We ran r2SCAN+rVV10 on trimethylaluminium adsorbed on a full inhibitor layer of aniline (bound by aniline → C6H6N* + ½ H2; 2.0 per nm²), less one molecule per cell, on clean tungsten (110) surface (cell footprint 1.48 nm²) and found that its shortest adsorbate–surface Al–W distance (Al of the adsorbate, W of the surface) is 2.67 Å and its h(Al) of the precursor above the uppermost heavy atom of the unperturbed layer is -0.2 Å.